Simulation summary

underdense amorphous InGaZnO4 of density 5.24 g/cm³, O atom (bonded to 1 In, 1 Ga and 1 Zn; 2.95 Å from the defect) at interstitial H (charge -1; as H on metal; nearest metals Ga at 1.5 Å, Zn at 2.7 Å, Ga at 2.8 Å, Ga at 3.0 Å and In at 3.0 Å) / r2SCAN (remark: such values missed their lab check; a learned potential made the glass; usually not the lowest form at this charge) / quadrupole coupling C_Q of ¹⁷O 4.58 MHz / field-gradient asymmetry η 0.55